Calculated properties

InGaZnO<sub>4</sub> in the amorphous state, O atom (neighbours Ga at 1.86 Å (which has 5 O), Ga at 1.88 Å (4 O), In at 2.31 Å (4 O), In at 2.42 Å (6 O); 3.77 Å from the defect) at an O vacancy (charge 0; the missing O was bonded to 3 In and 1 Zn; nearest metals In at 1.7 Å, Zn at 1.7 Å, In at 2.3 Å, In at 2.6 Å and Ga at 3.6 Å), 1 eV smearing, energy calibration from the experimental ZnO peak position | r2SCAN with a full core hole (remark: such values missed their lab check; a learned potential made the glass) | onset of the O K-edge absorption (where the cross-section reaches 0.25 Mb): 532.48 eV | centroid of the O K-edge absorption (over 528 to 548 eV): 538.74 eV | peak energy of the O K-edge absorption (1st of 2 peaks): 534.5 eV | peak energy of the O K-edge absorption (2nd of 2 peaks): 539.7 eV